r2SCAN+DMFT at 600 K with a fixed double counting, paramagnetic run on V₅WSi₂ in P4̄m2, No. 115, double counting: fixed, kelvin: 600 finished: PM-state E_gap (DMFT) = 0.0 eV, correlation-induced mass enhancement calculated with DMFT = 1.21, γ_DMFT per f.u. = 26.7 mJ/(mol K²), largest persistent on-site moment along one axis in the paramagnetic DMFT solution = 0.20 μ_B, largest single-axis instantaneous local moment from dynamical mean-field theory = 1.82 μ_B
r2SCAN+DMFT at 600 K with a fixed double counting, paramagnetic run on MgRuB4 in Pbam, double counting: fixed, kelvin: 600 finished: PM-state E_gap (DMFT) = 0.0 eV, correlation-induced mass enhancement calculated with DMFT = 1.10, γ_DMFT per f.u. = 4.4 mJ/(mol K²)
r2SCAN+DMFT at 600 K, paramagnetic run on Mg₄NiO₅ in C2/m, No. 12, double counting: following, kelvin: 600 finished: PM-state E_gap (DMFT) = 6.0 eV, largest persistent on-site moment along one axis in the paramagnetic DMFT solution = 1.89 μ_B, largest single-axis instantaneous local moment from dynamical mean-field theory = 1.91 μ_B